Within r2SCAN, a sheet of InTe is found to have a calculated E_gap of 1.87 eV.